When zirconium at the Σ19 (331)[1-10] symmetric tilt grain boundary in face-centered cubic copper (Cu-site substitution at the loosest site, GB area per solute 1.11 nm²) is calculated with DFT-r2SCAN (remark: this method missed its lab check), the segregation energy from substitutional solution in bulk copper (negative when the solute is bound) is -0.73 eV.